{"compound": "antiperovskite Ti3InN", "method": "HSE06", "remark": "doubtful", "theoretical largest energy gap near the Fermi level [eV]": 0.312}
{"compound": "orthorhombic ordered Ga0.25Al0.75P0.5As0.5", "space_group": "Cmm2", "system": "P(As)^{×} defect, 32-atom cell", "method": "HSE06", "theoretical largest energy gap near the Fermi level [eV]": 1.970, "theoretical energy separation between the highest filled and lowest empty states [eV]": 1.970}
{"compound": "monoclinic Ba3NF3", "space_group": "P21/m", "system": "P(N) defect, 1 in 4", "method": "DD-r2SCANH", "theoretical largest energy gap near the Fermi level [eV]": 3.227, "theoretical energy separation between the highest filled and lowest empty states [eV]": 3.227}
{"compound": "monoclinic La2Ti2SiO9", "space_group": "C2/m", "system": "Ca(La) defect (19-fold site), 1 in 4", "method": "DD-r2SCANH", "remark": "doubtful", "theoretical largest energy gap near the Fermi level [eV]": 2.900}
{"compound": "ZrSnS2Se2", "space_group": "C2/m", "system": "Pt substituting for Sn, 1 in 6", "method": "HSE06+D3(BJ)", "theoretical largest energy gap near the Fermi level [eV]": 0.567, "theoretical energy separation between the highest filled and lowest empty states [eV]": 0.567}
{"compound": "trigonal ordered Ga0.5Al0.5P0.5As0.5", "space_group": "P3m1", "method": "HSE06", "theoretical largest energy gap near the Fermi level [eV]": 1.967, "theoretical energy separation between the highest filled and lowest empty states [eV]": 1.967}
{"compound": "monoclinic ordered Cd0.5Hg0.375Zn0.125S", "space_group": "Pm", "system": "Hg(Cd)^{×} defect (site 3 of 4), 32-atom cell", "method": "HSE06", "theoretical largest energy gap near the Fermi level [eV]": 1.332, "theoretical energy separation between the highest filled and lowest empty states [eV]": 1.332}
{"compound": "monoclinic InGaAlP3 (indium gallium aluminum phosphide)", "space_group": "P21", "method": "evGW@r2SCAN", "theoretical largest energy gap near the Fermi level [eV]": 2.276, "theoretical energy separation between the highest filled and lowest empty states [eV]": 2.276}
{"compound": "tetragonal Nb4Rh5As5 (niobium rhodium arsenide)", "space_group": "I-4", "system": "S(As) defect (8-fold site), 1 in 15", "method": "r2SCAN", "theoretical largest energy gap near the Fermi level [eV]": 1.002, "theoretical energy separation between the highest filled and lowest empty states [eV]": 0.000}
{"compound": "SrY2F8", "space_group": "P4/mmm", "method": "v2-sregTM", "theoretical largest energy gap near the Fermi level [eV]": 6.628, "theoretical energy separation between the highest filled and lowest empty states [eV]": 6.628}
{"compound": "orthorhombic BaScCuSe3 (barium scandium copper selenide)", "space_group": "Cmcm", "method": "HSE06", "theoretical largest energy gap near the Fermi level [eV]": 1.491, "theoretical energy separation between the highest filled and lowest empty states [eV]": 1.491}
{"compound": "rhombohedral GdTlSe2 (gadolinium thallium selenide)", "space_group": "R-3m", "system": "Hg(Tl) defect, 1 in 7", "method": "r2SCAN", "theoretical largest energy gap near the Fermi level [eV]": 1.071, "theoretical energy separation between the highest filled and lowest empty states [eV]": 0.000}
{"compound": "zinc-blende AlSb", "system": "Hf(Al) defect, 1 in 27", "method": "HSE06", "theoretical largest energy gap near the Fermi level [eV]": 0.954, "net magnetic moment of the simulation cell (spin only) [Bohr magnetons]": 1, "maximum atom-resolved spin moment [Bohr magnetons]": 0.492, "measured": "undoped AlSb (sphalerite, F-43m): band gap 1.6 eV (298 K)"}
{"compound": "tetragonal ordered In0.5Al0.5As0.25Sb0.75", "space_group": "P-4m2", "system": "Vac(Al)^{×} defect, 32-atom cell", "method": "HSE06", "theoretical largest energy gap near the Fermi level [eV]": 0.566, "theoretical energy separation between the highest filled and lowest empty states [eV]": 0.000}
{"compound": "monoclinic BaCoTaO5 (barium cobalt tantalum oxide)", "space_group": "C2/c", "system": "Vac(Ba)^{×} defect, 32-atom cell", "method": "r2SCAN", "theoretical largest energy gap near the Fermi level [eV]": 0.360, "theoretical energy separation between the highest filled and lowest empty states [eV]": 0.360}
{"compound": "cubic ordered Sc2Cd0.5Zn0.5O4", "space_group": "F-43m", "method": "rSCAN", "theoretical largest energy gap near the Fermi level [eV]": 3.647, "theoretical energy separation between the highest filled and lowest empty states [eV]": 3.647}
{"compound": "Ga5AlP6", "space_group": "Pmm2", "method": "HISS", "theoretical largest energy gap near the Fermi level [eV]": 2.556, "theoretical energy separation between the highest filled and lowest empty states [eV]": 2.556}
{"compound": "TiCu3O4", "space_group": "P2/m", "method": "r2SCANh", "theoretical largest energy gap near the Fermi level [eV]": 1.396, "theoretical energy separation between the highest filled and lowest empty states [eV]": 1.396, "maximum atom-resolved spin moment [Bohr magnetons]": 0.711, "measured": "TiCu3O4 (phase not stated): optical gap 2.15 eV ((Ahν)^1/2 plot, UV-Vis DRS Tauc plot)"}
{"compound": "orthorhombic ordered W0.25Mo0.75SeTe", "space_group": "Pmm2", "system": "Ta(Mo) defect (site 3 of 3), 1 in 6", "method": "rVV10", "remark": "doubtful: the moment doesn't fit the electron count, so bands are partly filled on this k-mesh", "theoretical largest energy gap near the Fermi level [eV]": 0.589, "theoretical energy separation between the highest filled and lowest empty states [eV]": 0.000}
{"compound": "BaSiSe3", "space_group": "C2/m", "system": "As substituting for Se (3-fold site), 4.17% As", "method": "r2SCAN0", "remark": "doubtful", "theoretical largest energy gap near the Fermi level [eV]": 2.544}
{"compound": "rhombohedral GeS", "space_group": "R3m", "method": "HSE06", "theoretical largest energy gap near the Fermi level [eV]": 0.345, "theoretical energy separation between the highest filled and lowest empty states [eV]": 0.345, "measured": "GeS (Pnma): band gap 1.77 eV (298 K)"}
{"compound": "monoclinic PbCO2Cl", "space_group": "C2/m", "method": "LDA", "theoretical largest energy gap near the Fermi level [eV]": 2.969, "theoretical energy separation between the highest filled and lowest empty states [eV]": 2.969}
{"compound": "monoclinic K2Cr2O7 (potassium chromium oxide)", "space_group": "C2/c", "system": "W(Cr) defect, 1 in 8", "method": "r2SCANh", "theoretical largest energy gap near the Fermi level [eV]": 3.937, "theoretical energy separation between the highest filled and lowest empty states [eV]": 3.937}
{"compound": "rhombohedral KVS2O8", "space_group": "R-3", "method": "AK13", "theoretical largest energy gap near the Fermi level [eV]": 1.508, "theoretical energy separation between the highest filled and lowest empty states [eV]": 1.156}
{"compound": "orthorhombic KNaPtTe2 (potassium sodium platinum telluride)", "space_group": "Cmc21", "method": "HSE06", "theoretical largest energy gap near the Fermi level [eV]": 1.691, "theoretical energy separation between the highest filled and lowest empty states [eV]": 1.691}
{"compound": "monoclinic ordered Mg0.5Zn0.5Se", "space_group": "Cm", "system": "Vac(Mg)^{×} defect (site 2 of 2), under +0.8% of biaxial strain in the (10-10) plane ({211} on the underlying cubic axes), 32-atom cell", "method": "HSE06", "theoretical largest energy gap near the Fermi level [eV]": 2.548, "theoretical energy separation between the highest filled and lowest empty states [eV]": 0.000}
{"compound": "trigonal InGa2Al3P6 (indium gallium aluminum phosphide)", "space_group": "P3m1", "method": "PBEsol+D3(BJ)", "theoretical largest energy gap near the Fermi level [eV]": 1.087, "theoretical energy separation between the highest filled and lowest empty states [eV]": 1.087}
{"compound": "monoclinic Ni3Se4O10Cl2", "space_group": "C2/m", "system": "Bi(Se) defect, 1 in 8", "method": "HSE03", "remark": "not the ground state", "theoretical largest energy gap near the Fermi level [eV]": 1.466, "theoretical energy separation between the highest filled and lowest empty states [eV]": 0.755, "net magnetic moment of the simulation cell (spin only) [Bohr magnetons]": 11, "maximum atom-resolved spin moment [Bohr magnetons]": 1.741}
{"compound": "monoclinic ordered Ga0.6Al0.4P0.4As0.6", "space_group": "Cm", "system": "Vac(P)^{×} defect (site 2 of 2), 30-atom cell", "method": "MS-PBEl", "theoretical largest energy gap near the Fermi level [eV]": 0.646, "theoretical energy separation between the highest filled and lowest empty states [eV]": 0.000}
{"compound": "monoclinic AuAlS2 (gold aluminum sulfide)", "space_group": "P2/c", "method": "HSE06", "theoretical largest energy gap near the Fermi level [eV]": 1.319, "theoretical energy separation between the highest filled and lowest empty states [eV]": 1.319}
{"compound": "monoclinic PbBiO2F", "space_group": "P21/m", "system": "Vac(O)^{×} defect (next to 1 Bi and 3 Pb), 30-atom cell", "method": "M05-2X", "remark": "doubtful", "theoretical largest energy gap near the Fermi level [eV]": 3.084}
{"compound": "orthorhombic Ga5AlSb6 (gallium aluminum antimonide)", "space_group": "Pmm2", "system": "Si(Al) defect, 1 in 4", "method": "HSE06", "theoretical largest energy gap near the Fermi level [eV]": 0.737, "theoretical energy separation between the highest filled and lowest empty states [eV]": 0.000}